First-principles data

According to r2SCAN with a full core hole, an O atom (neighbours Ga at 1.89 Å (which has 4 O), Ga at 1.90 Å (4 O), Ga at 1.97 Å (4 O); 3.83 Å from the defect) at an O vacancy (charge +2; the missing O was bonded to 2 In and 1 Ga; nearest metals In at 2.5 Å, Ga at 3.0 Å, In at 3.0 Å, Zn at 3.1 Å and In at 3.3 Å) in amorphous InGaZnO4 of low density (5.53 g/cm³) (1 eV broadening, energy scale calibrated to ZnO's measured peak) (remark: such values missed their lab check; a learned potential made the glass) has an oxygen K-edge XAS onset (0.25 Mb cross-section threshold) of 533.05 eV, an absorption-weighted mean photon energy ⟨E⟩ at the O K edge from 528 to 548 eV of 538.47 eV, a 1st peak energy in O K-XANES (of 2 peaks) of 535.1 eV and a hν at the 2nd of 2 O K-edge absorption maxima of 540.3 eV.